Simulation summary

1. CrMn2S3 (space group Ibam): r2SCAN net spin moment 0.00 Bohr magnetons per atom
2. Sn2Ru4TaLu (space group I41/amd): r2SCAN net spin moment 0.00 Bohr magnetons per atom
3. CrMgO4 (space group Cmcm): r2SCAN net spin moment 0.00 Bohr magnetons per atom
4. Ti5SiSb2 (space group I4/mcm): r2SCAN net spin moment 0.00 Bohr magnetons per atom
5. BeZnMgO3 (space group Pbca): r2SCAN net spin moment 0.00 Bohr magnetons per atom
6. MgHfZn2 (space group P63/mmc): r2SCAN net spin moment 0.00 Bohr magnetons per atom
7. Hf2Mn4Zn3C3 (space group C2/c): r2SCAN net spin moment 0.00 Bohr magnetons per atom
8. wurtzite ZnO (space group P63mc): r2SCAN+rVV10 net spin moment 0.00 Bohr magnetons per atom; vs experiment: ZnO (P63mc): saturation moment per atom = 0.0045 μB (298 K, defect-induced, 480 nm sputtered oxygen-tuned film; thicker films diamagnetic, SQUID magnetometry)
9. CdCu2SiTeSe3 (space group Cm): r2SCAN net spin moment 0.00 Bohr magnetons per atom
10. SiTe3 (space group Pna21): r2SCAN net spin moment 0.00 Bohr magnetons per atom
11. PaZrOs (space group I4mm): r2SCAN net spin moment 0.00 Bohr magnetons per atom
12. Zr2Mn2YLi3N6 (space group P3m1): r2SCAN net spin moment 0.00 Bohr magnetons per atom
13. Mn2HfMg (space group Pmc21): r2SCAN net spin moment 0.00 Bohr magnetons per atom
14. Sn5Si (space group P2/m): r2SCAN net spin moment 0.00 Bohr magnetons per atom
15. Sn7InPd8VHf7 (space group F-43m): r2SCAN net spin moment 0.00 Bohr magnetons per atom
16. WInBiSe5 (space group P1): r2SCAN+rVV10 net spin moment 0.00 Bohr magnetons per atom
17. Nb2CrS4 (space group P-3m1): r2SCAN+rVV10 net spin moment 0.00 Bohr magnetons per atom
18. BaIn2Bi2 (space group R-3m): r2SCAN+rVV10 net spin moment 0.00 Bohr magnetons per atom
19. NiSb3O6 (space group Cmmm): r2SCAN+U+rVV10 net spin moment 0.00 Bohr magnetons per atom
20. TiAlNS2 (space group P-6m2): r2SCAN+rVV10 net spin moment 0.00 Bohr magnetons per atom
21. InSiPS2 (space group P63/mmc): r2SCAN+rVV10 net spin moment 0.00 Bohr magnetons per atom
22. ScNb3O6 (space group P-62m): r2SCAN net spin moment 0.00 Bohr magnetons per atom
23. Hf3PtC2 (space group Cmcm): r2SCAN net spin moment 0.00 Bohr magnetons per atom
24. ordered AlGe0.5Si0.5Te3 (space group P1): r2SCAN+rVV10 net spin moment 0.00 Bohr magnetons per atom